Computed values

Q: What does RPA on RPBE's orbitals, for r2SCAN+rVV10's lowest face give for BiZrTh in #139?
A: The RPA surface energy is 1.20 J/m^2.

Task: estimate the the study of adsorption in BEEF-vdW (on RPBE's structures) result for the (312) surface of Ti4GeSi7 in I212121.
Answer: BEEF-vdW error estimate for E_ads(H) 0.06 eV, BEEF-vdW error estimate for E_ads(N) 0.24 eV and spread of the difference between the H* and N* binding energies across the BEEF-vdW ensemble 0.25 eV

Task: estimate the DFT (r2SCAN) result for InSc₂Cu₃O₆ in #193.
Answer: net magnetization 0.0 Bohr magnetons per atom

Q: What does DFT (r2SCAN) give for Mo₃Ca₂O₈ in #186?
A: The elastic shear modulus is 45 GPa and the Young's modulus of elasticity is 123 GPa.

Task: estimate the r2SCAN0 result for BeMg₁₅O₁₆ in #8.
Answer: volumetric mass density 3.61 g/cm3 and E_compound − E_competing phases 53 meV per atom

Task: estimate the optB86b-vdW result for Mg₈NaCsSb₂Te₆ in #164.
Answer: net magnetization 0.0 Bohr magnetons per atom

Task: estimate the DFT (r2SCAN) result for Zn₉Ni₃Zr in #12.
Answer: net magnetization 0.0 Bohr magnetons per atom

Task: estimate the DFT (r2SCAN) result for Hf₇RbN₈ in #187.
Answer: formation energy per atom -1.8 eV/atom

Q: What does DFT (r2SCAN) give for perovskite VScO₃ (remark: the magnetic order is undecided)?
A: The maximum atomic magnetic moment μ_max is 1.48 μB, the saturation magnetisation μ_0M_s is 0.00 T and the energy advantage of parallel spin alignment over the best alternative arrangement is 0.0 meV per magnetic atom.

Q: What does hybrid DFT (HSE06) give for Ag₃In₂As₃O₁₂ in #167?
A: The formation energy per atom is -1.1 eV/atom.

Q: What does DFT (r2SCAN) give for RuCoP₂ in #31?
A: The cell volume per atom is 13 Å3/atom.

Task: estimate the DFT (r2SCAN) result for Ga₆ZnGe₂S₁₄ in #5.
Answer: calculated E_g 2.2 eV

Q: What does r2SCAN+U give for W₃Sc₇O₂₀ in #13 (remark: the magnetic order is undecided)?
A: The net magnetization is 0.0 Bohr magnetons per atom.

Q: What does hybrid DFT (HSE06) give for GdZr6MoO16 in I422?
A: The calculated E_g is 2.4 eV.

Task: estimate the DFT (r2SCAN) result for Ta₄TiAlLa₄CsO₂₀ in #2.
Answer: elastic shear modulus 34 GPa and Young's modulus of elasticity 83 GPa

Task: estimate the r2SCAN+rVV10 result for InBiO₂F₂ (010) in #13.
Answer: γ_surf 0.5 J/m^2

Q: What does DFT (r2SCAN) give for NbGaGe in Cmcm?
A: The formation energy per atom is -0.4 eV/atom.

Task: estimate the DD-r2SCANH with spin-orbit coupling result for CuY₂LiSe₄ in #26.
Answer: excess of the smallest direct bandgap over the fundamental bandgap at the DD-r2SCANH level 0.00 eV

Q: What does DFT (r2SCAN) give for Mg3TiNi2 in Fd-3m?
A: The cell volume per atom is 16 Å3/atom.

Q: What does DFT (r2SCAN) give for Mo₃VO₈ in #1?
A: The formation energy per atom is -2.2 eV/atom.

Task: estimate the hybrid DFT (HSE06) result for Ba2RhNbO6 in Fm-3m.
Answer: net magnetization 0.0 Bohr magnetons per atom

Q: What does DFT (r2SCAN) give for Al2Ge2O7 in P-1?
A: The bulk modulus B_0 is 236 GPa.

Q: What does DFT (r2SCAN) give for Sn₂Fe₆N in #139?
A: The net magnetization is 0.0 Bohr magnetons per atom.

Q: What does DFT (r2SCAN) give for Hf₆ScN₉ in #12?
A: The net magnetization is 0.0 Bohr magnetons per atom.